Simulation summary

Crystal	Case	Theory	Remark	Result
low-density amorphous InGaZnO4 (5.53 g/cm³)	In atom (neighbours O at 2.14, 2.16, 2.20, 2.25 and 2.45 Å; H at 1.80 Å; nearest metal Ga at 3.10 Å; 1.8 Å from the defect) at an O vacancy holding one H (charge -1; as H on metal; the missing O was bonded to 2 In and 1 Zn; nearest metals In at 2.0 Å, In at 2.1 Å, Zn at 2.7 Å, Zn at 3.5 Å and In at 3.6 Å)	r2SCAN ΔSCF	not checked against measurements; a learned potential made the glass; it may ionize in a larger cell; metals trap two of the electrons, and in HSE06 such forms are almost never as stable as charge +1; without the cell's charged background, about 0.2 eV higher per unit of positive charge	In 3d chemical shift in binding energy, referenced to the average of all In sites in the defect-free film 0.10 eV
amorphous indium gallium zinc oxide with an atomic ratio of In:Ga:Zn = 1:3:2	In atom (neighbours O at 2.01, 2.12, 2.17 and 2.59 Å; H at 1.69 Å; nearest metal Ga at 3.07 Å; 1.7 Å from the defect) at an O vacancy holding two H (charge 0; as two H on metals; the missing O was bonded to 2 In and 1 Ga; nearest metals In at 1.8 Å, Ga at 1.8 Å, In at 2.3 Å, Ga at 3.1 Å and Ga at 3.2 Å)	r2SCAN ΔSCF	not checked against measurements; a learned potential made the glass	In 3d chemical shift in binding energy, referenced to the average of all In sites in the defect-free film 0.22 eV
amorphous In-Ga-Zn oxide (In:Ga:Zn = 4:2:3)	In atom (with a share of the trapped electrons; neighbours O at 2.12, 2.24, 2.30, 2.47 and 2.52 Å; nearest metal In at 3.07 Å; 2.64 Å from the defect) at interstitial H (charge -1; as a hydroxyl; nearest metals In at 2.3 Å, Zn at 2.5 Å, In at 2.6 Å, Zn at 2.8 Å and In at 2.9 Å)	HSE06 ΔSCF on r2SCAN geometries	not checked against measurements; a learned potential made the glass; metals trap two of the electrons, and in HSE06 such forms are almost never as stable as charge +1; includes a lasting rearrangement of the glass; without the cell's charged background, about 0.2 eV higher per unit of positive charge	In 3d chemical shift in binding energy, referenced to the average of all In sites in the defect-free film -0.27 eV
a-HfO2-coated a-InGa3Zn2O8	In atom (bonded to 5 O at 2.06 to 2.22 Å; 2.2 Å from the defect's centre; 1.0 Å into the amorphous InGa3Zn2O8 from the interface) at an O vacancy (charge +2; 2.5 Å into the amorphous InGa3Zn2O8 from the interface) in a stack	r2SCAN ΔSCF on HSE06 geometries	atoms' shifts narrowly missed their lab check; one small model of the interface; includes a wider rearrangement of the stack	ΔBE (In 3d, same atom, with defect minus without) 0.80 eV
amorphous In-Ga-Zn oxide (In:Ga:Zn = 3:2:1)	nearest metal to an H on metal at an O vacancy holding one H (charge +1)	LAK ΔSCF on r2SCAN geometries	not checked against measurements; a learned potential made the glass; without the cell's charged background, about 0.2 eV higher per unit of positive charge; some sites include a lasting rearrangement of the glass	avg. ΔBE(In 3d) (5 In sites, vs. mean In BE of the defect-free film) 0.19 eV; minimum In 3d core-level binding-energy shift over 5 In sites (relative to the In mean in the defect-free film) -0.02 eV; In 3d core-level binding energy shift relative to the In average in the defect-free film (maximum over 5 sites where the atom is In) 0.82 eV
amorphous indium gallium zinc oxide with an atomic ratio of In:Ga:Zn = 2:1:1	In atom (neighbours O at 2.06, 2.07, 2.07 and 2.13 Å; nearest metal In at 3.24 Å; 2.23 Å from the defect) at an O vacancy (charge +2; the missing O was bonded to 3 In; nearest metals In at 2.2 Å, In at 2.5 Å, Ga at 2.7 Å, Zn at 2.7 Å and Zn at 2.8 Å)	LAK ΔSCF on r2SCAN geometries	not checked against measurements; a learned potential made the glass; includes a lasting rearrangement of the glass; without the cell's charged background, about 0.2 eV higher per unit of positive charge	In 3d chemical shift in binding energy, referenced to the average of all In sites in the defect-free film 0.68 eV
amorphous In-Zn oxide (In:Zn = 1:3)	In atom (with a share of the trapped electrons; neighbours O at 2.12, 2.15 and 2.16 Å; nearest metal Zn at 3.12 Å; 3.01 Å from the defect) at interstitial H (charge -1; as a hydroxyl; nearest metals Zn at 2.6 Å, In at 2.7 Å, In at 2.8 Å, Zn at 2.9 Å and Zn at 2.9 Å)	r2SCAN ΔSCF	not checked against measurements; a learned potential made the glass; it may ionize in a larger cell; metals trap two of the electrons, and in HSE06 such forms are almost never as stable as charge +1; without the cell's charged background, about 0.2 eV higher per unit of positive charge	In 3d chemical shift in binding energy, referenced to the average of all In sites in the defect-free film -0.67 eV
zinc-blende InP	In_{i} center, charge +1, atom: In with 4 P at 2.53 to 2.69 Å and 1 In at 3.09 Å, bonded to the defect's own In	r2SCAN ΔSCF	such values missed their lab check, which had only other elements; one k-point can split like atoms by about 0.3 eV	ΔBE(In 3d) vs. defect-free bulk 0.39 eV; In 3d initial-state CLS vs. defect-free bulk 0.45 eV; screening contribution to the In 3d binding-energy shift with respect to the pristine crystal -0.06 eV
amorphous indium gallium zinc oxide with an atomic ratio of In:Ga:Zn = 5:1:6	In atom (neighbours O at 2.11, 2.15, 2.16, 2.17, 2.25 and 2.29 Å; nearest metal Zn at 2.95 Å), pristine, quenched model 2	LAK ΔSCF on r2SCAN geometries	not checked against measurements; a learned potential made the glass	In 3d chemical shift in binding energy, referenced to the average of all In sites in the defect-free film -0.06 eV
a-InZnO (In:Zn = 1:1)	In atom (with a share of the trapped electrons; neighbours O at 2.09, 2.13, 2.22 and 2.39 Å; nearest metal Zn at 2.88 Å; 4.98 Å from the defect) at interstitial H (charge -1; as a hydroxyl; nearest metals Zn at 2.2 Å, Zn at 2.4 Å, In at 2.6 Å, In at 2.6 Å and In at 2.7 Å)	HSE06 ΔSCF on r2SCAN geometries	not checked against measurements; a learned potential made the glass; metals trap two of the electrons, and in HSE06 such forms are almost never as stable as charge +1; includes a lasting rearrangement of the glass; without the cell's charged background, about 0.2 eV higher per unit of positive charge	In 3d chemical shift in binding energy, referenced to the average of all In sites in the defect-free film -0.29 eV
a-InZnO (In:Zn = 5:1)	In atom (neighbours O at 2.10, 2.13, 2.25, 2.32 and 2.38 Å; nearest metal In at 3.32 Å; 4.0 Å from the defect) at an O vacancy (charge +2; the missing O was bonded to 4 In; nearest metals In at 2.1 Å, In at 2.2 Å, In at 2.3 Å, In at 2.3 Å and In at 3.4 Å)	r2SCAN ΔSCF	not checked against measurements; a learned potential made the glass; includes a lasting rearrangement of the glass; without the cell's charged background, about 0.2 eV higher per unit of positive charge	In 3d chemical shift in binding energy, referenced to the average of all In sites in the defect-free film 0.57 eV
amorphous indium gallium zinc oxide with an atomic ratio of In:Ga:Zn = 1:1:2	In atom (neighbours O at 2.06, 2.10, 2.31 and 2.32 Å; H at 1.72 Å; nearest metal Zn at 3.08 Å; 1.72 Å from the defect) at an O vacancy holding one H (charge +1; as H on metal; the missing O was bonded to 2 In and 2 Zn; nearest metals In at 1.9 Å, Zn at 2.5 Å, In at 2.6 Å, Zn at 3.0 Å and Zn at 3.4 Å)	LAK ΔSCF on r2SCAN geometries	not checked against measurements; a learned potential made the glass; without the cell's charged background, about 0.2 eV higher per unit of positive charge	In 3d chemical shift in binding energy, referenced to the average of all In sites in the defect-free film 0.21 eV